Formula; Space group; System; Theory; Longest distance from P to its first shell of neighbours [Å]; Strain normal to the (001) plane [%]
AlGa2PAs2; Imm2; +1% biaxial strain in the (001) plane; DFT-PBE; 2.413; -0.892